Calculated properties

[r2SCAN+U] Cs2F7W (space group C2/c): incompressibility = 16 GPa
[r2SCAN meta-GGA] WNi6Zn (space group P4/mmm): incompressibility = 228 GPa
[r2SCAN+rVV10] 4H-S2Sn: incompressibility = 36 GPa [measured: S2Sn (P-3m1): bulk modulus = 27.9 GPa]
[r2SCAN meta-GGA] AlFe5Si4 (space group P2_12_12_1): incompressibility = 195 GPa
[r2SCAN+rVV10] Cs4F6Mg (space group R-3c): incompressibility = 30 GPa
[r2SCAN meta-GGA] Ge2Ni3Rh (space group Pmc2_1): incompressibility = 195 GPa
[r2SCAN+rVV10] GeS6Si2 (space group I-42d): incompressibility = 31 GPa
[r2SCAN meta-GGA] BiMg2N (space group R-3m): incompressibility = 76 GPa
[r2SCAN meta-GGA] Ag3P2O7 (space group Imma): incompressibility = 69 GPa
[r2SCAN meta-GGA] As2TeY3 (space group P-3m1): incompressibility = 75 GPa
[r2SCAN meta-GGA] C16Nb7ScZr8 (space group P-1): incompressibility = 263 GPa
[r2SCAN meta-GGA] η-carbide-type OPt2Zr4: incompressibility = 171 GPa
[r2SCAN+U] Mg4Mn5O18Te3 (space group P-1): incompressibility = 133 GPa
[r2SCAN meta-GGA] GaPtTi (space group P6_3/mmc): incompressibility = 170 GPa
[r2SCAN+rVV10] A15 Mo3Pt: incompressibility = 290 GPa
[r2SCAN meta-GGA] CdZn2O3 (space group Cmc21): incompressibility = 135 GPa
[r2SCAN+U+rVV10] Cl6MoNa3 (space group P-31c): incompressibility = 24 GPa
[r2SCAN meta-GGA] YSbSe3 (space group Pnma): incompressibility = 31 GPa
[r2SCAN+rVV10] In2Mg3Pd4 (space group P-3m1): incompressibility = 110 GPa
[DFT (PBEsol)] N5Ta4 (space group I4/m): incompressibility = 314 GPa
[r2SCAN+rVV10] BaPt (space group P6_3/mmc): incompressibility = 58 GPa
[r2SCAN meta-GGA] MgO5V2 (space group Cmcm): incompressibility = 111 GPa
[r2SCAN+rVV10] BGdRh3 (space group Pm-3m): incompressibility = 197 GPa
[r2SCAN+rVV10] Cs2BaCl4 (space group I-42d): incompressibility = 25 GPa
[r2SCAN+rVV10] Dy2AsS (space group Pmmn): incompressibility = 95 GPa
[r2SCAN meta-GGA] KMo2O8Sb (space group P-1): incompressibility = 29 GPa
[r2SCAN meta-GGA] O4TaTi (space group I4_1md): incompressibility = 226 GPa
[r2SCAN meta-GGA] AlC2Nb4Sn (space group P-6m2): incompressibility = 174 GPa
[r2SCAN+rVV10] Bi2NaSr (space group P4/mmm): incompressibility = 36 GPa
[r2SCAN+U] LaNiB3O7 (space group Cmme): incompressibility = 208 GPa
[r2SCAN meta-GGA] Ca3Cu4Sn4 (space group Immm): incompressibility = 65 GPa
[r2SCAN meta-GGA] ilmenite-type GeO3Zn (space group R-3): incompressibility = 195 GPa